First-principles data

Compound & System & Method & Remark & XPS chemical shift of Ti 2p3/2 from the substrate component [eV] \\
\hline
bare TiN(100) & surface Ti atom (bonded to H and 5 N, and to Si of the adsorbate; 0.1 Å below the adsorbate-free surface's top heavy atom) beside intact adsorbed SiH3, coverage 0.86 per nm² & PBEsol ΔSCF on r²SCAN+rVV10 geometries & its lab check passed, but had no case like this & 0.10 \\
clean (001)-oriented C54 TiSi$_2$ surface & surface Ti atom (bonded to 8 Si, and to Si of the adsorbate; level with the adsorbate-free surface's top heavy atom; one of 2 alike) beside reacted SiCl2 (split into Si (on Si and Ti) and 2 × Cl (on Ti)), coverage 0.64 per nm² & RPBE ΔSCF on r²SCAN+rVV10 geometries & its lab check passed, but had no case like this; the thin slab distorts; the surface is metastable, as it has a lower form; other products may be lower & 0.50 \\